Calculated properties

Co(IO3)3 (space group R3) was studied in r2SCAN+rVV10, where its density equals 4.28 g/cm³, its energy above competing phases equals 80 meV/atom and its cohesive energy equals 3.13 eV/atom.

Within GGA-PBE, Tm3NbO7 (space group Cm) is found to have a density of 8.23 g/cm³ and an energy above competing phases of 38 meV/atom.

Li4PdO4 (space group C2/m) was studied in r²SCAN, where its density equals 3.75 g/cm³, its energy above competing phases equals 29 meV/atom and its cohesive energy equals 4.01 eV/atom.

ZrV2C2 (space group P2_12_12) was studied in GGA-PBE, where its density equals 6.01 g/cm³, its energy above competing phases equals 141 meV/atom, its cohesive energy equals 7.04 eV/atom and its states at Fermi level equals 0.47 per eV per atom.

Nb2Mo2O11 (space group R-3m) was studied in r²SCAN, where its density equals 3.89 g/cm³, its energy above competing phases equals 8 meV/atom and its cohesive energy equals 6.14 eV/atom.

LuPdAl2 (space group Cmcm) was studied in r²SCAN, where its density equals 7.67 g/cm³, its cohesive energy equals 4.73 eV/atom and its states at Fermi level equals 0.386 per eV per atom.

Hf3Ni20Si6 (space group Fm-3m) was studied in r²SCAN, where its density equals 9.00 g/cm³, its cohesive energy equals 5.33 eV/atom and its states at Fermi level equals 0.237 per eV per atom.

KCuZnTe2 (space group Cccm) was studied in r²SCAN, where its density equals 5.10 g/cm³ and its cohesive energy equals 2.79 eV/atom. Experiment gives KCuZnTe2 (tetragonal, I4/mmm) a density of 5.172 g/cm³ (X-ray density).

GdRu2Ge2 (space group I4/mmm) was studied in r²SCAN, where its density equals 9.41 g/cm³, its energy above competing phases equals -99 meV/atom, its cohesive energy equals 5.56 eV/atom and its states at Fermi level equals 0.48 per eV per atom.

Ti3Nb4Mo2Se (space group Cmcm) was studied in r²SCAN, where its density equals 7.70 g/cm³, its energy above competing phases equals 18 meV/atom, its cohesive energy equals 5.66 eV/atom and its states at Fermi level equals 0.85 per eV per atom.

CsIOCl2 (space group Pba2) was studied in r2SCAN+rVV10, where its density equals 3.85 g/cm³, its energy above competing phases equals 158 meV/atom and its cohesive energy equals 2.56 eV/atom.

Within r²SCAN, Ru2HfSi (space group Fm-3m) is found to have a density of 11.69 g/cm³, an energy above competing phases of -82 meV/atom and a cohesive energy of 6.75 eV/atom.

Within r²SCAN, cubic Ca3PCl3 is found to have a density of 2.33 g/cm³, an energy above competing phases of -43 meV/atom and a cohesive energy of 4.25 eV/atom.

TaN2H (space group Pnma) was studied in r2SCAN+D4, where its density equals 10.23 g/cm³ and its energy above competing phases equals 91 meV/atom.

NiHPO4·H2O (space group Cmc21) was studied in r2SCAN+U, where its density equals 2.83 g/cm³ and its energy above competing phases equals 11 meV/atom.

Within GGA-PBE, half-Heusler URhSb is found to have a density of 10.89 g/cm³, a cohesive energy of 5.40 eV/atom and a states at Fermi level of 2.94 per eV per atom.

Within r2SCAN+rVV10, RbMn2AsS (space group Cmmm) is found to have a density of 4.27 g/cm³, an energy above competing phases of 5 meV/atom and a cohesive energy of 3.73 eV/atom.

Within r2SCAN+rVV10, Ba2CdSb2 (space group Cmc2_1) is found to have a density of 5.55 g/cm³, an energy above competing phases of -19 meV/atom and a cohesive energy of 3.35 eV/atom.

TlAgZn2Te4 (space group I-42m) was studied in r2SCAN+rVV10, where its density equals 6.35 g/cm³, its energy above competing phases equals 49 meV/atom and its cohesive energy equals 2.67 eV/atom.

FeRhF6 (space group R-3) was studied in r²SCAN, where its density equals 4.67 g/cm³ and its cohesive energy equals 4.12 eV/atom.

Within r2SCAN+rVV10, TaSCl (space group R3m) is found to have a density of 7.18 g/cm³ and a cohesive energy of 5.62 eV/atom.

Within r²SCAN, Ni3CuAlSi3 (space group Pmm2) is found to have a density of 6.20 g/cm³, a cohesive energy of 4.72 eV/atom and a states at Fermi level of 0.29 per eV per atom.

Pd2Zn (space group Pnma) was studied in r²SCAN, where its density equals 10.75 g/cm³, its energy above competing phases equals -25 meV/atom, its cohesive energy equals 3.70 eV/atom and its states at Fermi level equals 0.23 per eV per atom.

MgMoO4 (magnesium molybdate) (space group F-43m) was studied in r²SCAN, where its density equals 1.97 g/cm³, its energy above competing phases equals 69 meV/atom and its cohesive energy equals 5.54 eV/atom.

SrZnGe (space group P6_3/mmc) was studied in r²SCAN, where its density equals 5.11 g/cm³, its energy above competing phases equals -97 meV/atom, its cohesive energy equals 3.01 eV/atom and its states at Fermi level equals 0.14 per eV per atom.

Fe3O5 (space group C2/c) was studied in r2SCAN+U, where its density equals 4.99 g/cm³, its energy above competing phases equals 88 meV/atom and its states at Fermi level equals 0.01 per eV per atom.

Within r²SCAN, KMnBe3As3 (space group P4mm) is found to have a density of 3.89 g/cm³, an energy above competing phases of 30 meV/atom and a cohesive energy of 3.39 eV/atom.

Within r²SCAN, Li2AgIn (space group F-43m) is found to have a density of 5.61 g/cm³, a cohesive energy of 2.42 eV/atom and a states at Fermi level of 0.31 per eV per atom.

Within r2SCAN+U, MnTcO3 (space group R3) is found to have a density of 5.84 g/cm³.

BeCO3 (beryllium carbonate) (space group P4_122) was studied in GGA-PBE, where its density equals 2.19 g/cm³ and its cohesive energy equals 6.13 eV/atom.

Within r2SCAN+D4, wurtzite-derived Zn3MoN4 is found to have a density of 6.04 g/cm³ and an energy above competing phases of -124 meV/atom.

KNi5BeAs2 (space group P4/mmm) was studied in r²SCAN, where its density equals 6.03 g/cm³, its cohesive energy equals 4.05 eV/atom and its states at Fermi level equals 0.47 per eV per atom.